Calculated properties

Crystal & Space group & Functional & Remark & Static relative permittivity \\
\hline
Ba2 O3 & I4$_1$md & PBE & - & 21.5 \\
zinc blende SnC & - & PBEsol & doubtful & 14.2 \\
ordered Na$_{0.5}$Li$_{2.5}$P & P3m1 & PBEsol & - & 12.1 \\
C2 Pb1 Si1 & P-4m2 & PBE & doubtful & 16.7 \\